{"formula": "dissociation of adsorbed HCOOH into adsorbed HCOO and H on O-precovered Mo(110) (6.2 O atoms per nm²)", "case": "1.12 nm² surface supercell", "xc": "rev-vdW-DF2", "remark": "this method missed its lab check on clean surfaces' barriers; the barrier may be too high, as the path starts above the reactants' lowest state; any barrier to entering the layer is left out", "ETS relative to the gas-phase reactant [eV]": -0.67}
{"formula": "Si0.5Ge0.5(100), with OH on each dimer's Si and H on its Ge, on alternate sides of the row, after replacing 2.4 OH per nm² by F", "case": "reaction OH(surface) + 1/2 F2(g) → F(surface) + 1/2 O2(g) + 1/2 H2(g), 1.23 nm² cell", "xc": "HSE06//r2SCAN+rVV10", "remark": "r2SCAN+rVV10 missed its lab check on metals; one random arrangement of the alloy", "mean energy of reaction for building up this coverage from zero [eV]": -0.70}
{"formula": "an O vacancy near the interface of SiO2 on Si(001) (model 2)", "case": "1.4 Å into the Si from interface 1, total charge 0, reaction: Si-Si + H2 → Si-H + H-Si", "xc": "r2SCAN+rVV10 + transition-state theory with a kT/h prefactor", "remark": "one path at one site in one model; may include a change elsewhere in the stack; the reactants have a lower arrangement; not checked against measurements", "log₁₀ of the forward reaction rate (s⁻¹) including zero-point energy at 125 °C": -13.0, "log₁₀ of the forward reaction rate (s⁻¹) including zero-point energy at 400 °C": -2.2}
{"formula": "NiSi(010) (clean surface, Pnma indexing, b = shortest axis)", "case": "surface Ni atom (bonded to 5 Si; 0.1 Å below the surface's top heavy atom; one of 4 alike)", "xc": "RPBE ΔSCF on r2SCAN+rVV10 geometries", "remark": "its lab check passed, but had no case like this; the thin slab distorts; the surface is metastable, as it has a lower form", "binding energy offset of the nickel 2p3/2 photoemission peak from the substrate's own peak [eV]": -0.88}
{"formula": "initially clean GaN(10-10) with 2.0 nm⁻² of N replaced, each by 3 Cl", "case": "surface unit cell of 0.99 nm²", "xc": "r2SCAN+rVV10", "mean Bader charge before modification of surface Ga bonded to 1 Cl of the added atoms [e]": 1.60, "Q_Bader (mean, after modification) of surface Ga bonded to 1 added Cl [e]": 1.67, "avg. Ga-N back bond length, surface before modification, intact bonds, surface Ga with 1 added Cl [Å]": 1.906, "dbb(Ga–N), mean over intact back bonds, after modification, surface Ga bonded to 1 added Cl [Å]": 1.947}
{"formula": "indium gallium zinc oxide", "sg": "P2/m", "case": "missing O atom complexed with a Hf-on-In substitution, ordered cation sublattice, sites In(6 O, d̄ = 2.19 Å) and O(3 In + 1 Zn, d̄ = 2.12 Å), M = 1 μB at q = +2 and 0 μB at q = +1, metastable state for q = +2", "xc": "DFT (r2SCAN)", "remark": "one charge is never the lowest (negative U); the pair isn't bound at some charges; one vibration describes it poorly; from an extrapolated curve; such values missed their lab check", "HR factor, q = +1, starting at the q = +2 geometry": 39}
{"formula": "titanium disilicide", "sg": "Fddd", "case": "Ni_i migration, axes labelled in order of increasing length, a to c", "xc": "DFT (r2SCAN)", "remark": "not checked against measurements", "Em (3D) [eV]": 1.88, "transition-state solution energy of Ni, highest saddle, vs. elemental bulk Ni [eV]": 2.30}
{"formula": "the reaction CH3C(CH2)CHC(CH2)CH2* → CH3C(CH)CHC(CH2)CH2* + H* on Ru(10-15)", "xc": "harmonic transition-state theory on RPBE//rev-vdW-DF2", "log10(k1/s⁻¹), forward step, T = 200 °C": 6.4, "log10(k1/s⁻¹), forward step, T = 300 °C": 7.6, "log10(k1/s⁻¹), forward step, T = 400 °C": 8.5, "log10(k_rev/s⁻¹) at 300 °C, per site at unit coverages": 9.0}